| Formula | Case | Method | Remark | Result |
|---|---|---|---|---|
| α-As<sub>2</sub>Te<sub>3</sub> | vanadium replacing Te (site 1 of 3), V doping level: 16.7% | DFT (LDA) | doubtful: the moment doesn't fit the electron count, so bands are partly filled on this k-mesh | total magnetization of the cell 1.198 μB; maximum spin magnetic moment on a single atom 1.108 μB |
| RhCo<sub>3</sub>Pt | thin (11-20)-oriented layer, ~8 Å thick, outermost Rh replaced by Cu | hybrid DFT (HSE06) | - | theoretical VBM–CBM gap 0.0 eV |